Simulation summary

| Compound | Symmetry | Case | Theory | Remark | Result |
|---|---|---|---|---|---|
| Na2TaNbO6 | R3 | - | DFT (PBEsol) | doubtful: two programs disagree under PBEsol | hole eff. mass (directional harmonic avg.) 4.190 m₀ |
| CsRbPbCd2Se4 | Cm | - | DFT (PBEsol) | doubtful | hole eff. mass (directional harmonic avg.) 1.065 m₀ |
| monoclinic HgZn₂SSe₂ | Cm | - | r²SCAN+D4+SOC | - | hole eff. mass (directional harmonic avg.) 0.215 m₀ |
| monoclinic CsRbK₂Pt₂Te₄ | C2 | - | HSE06 hybrid DFT | - | hole eff. mass (directional harmonic avg.) 0.611 m₀ |
| HfTiSnS6 | R3 | sheet, 2 layers | N12-SX | - | hole eff. mass (directional harmonic avg.) 0.345 m₀ |
| rhombohedral Na₂LiWO₃F₃ | R3 | - | DFT (PBEsol) | doubtful | hole eff. mass (directional harmonic avg.) 5.936 m₀ |
| Zr2Sn3Se10 | C2/m | - | DFT-LDA | - | hole eff. mass (directional harmonic avg.) 0.370 m₀ |
| hexagonal CaPtO₃ | P6₃22 | - | DFT-LDA | doubtful | hole eff. mass (directional harmonic avg.) 2.155 m₀ |
| monoclinic SbSeCl | P2₁/m | 2D slab, 2L | rVV10 | - | hole eff. mass (directional harmonic avg.) 1.294 m₀ |
| monoclinic Ba₂SnSiS₆ | C2 | - | WC | - | hole eff. mass (directional harmonic avg.) 1.332 m₀; highest Γ-point phonon frequency of the simulation cell 573.8 cm^-1 |
| monoclinic SbSe₂ | C2/m | 2D slab, 1 monolayer | rev-vdW-DF2 | - | hole eff. mass (directional harmonic avg.) 0.311 m₀ |
| chalcopyrite lithium gallium selenide | - | - | DFT (PBEsol) | - | hole eff. mass (directional harmonic avg.) 0.431 m₀; VRH shear modulus G 16.43 GPa; Young's modulus E in the Hill approximation 43.26 GPa; C11 54.53 GPa; C12 26.76 GPa; C13 34.96 GPa |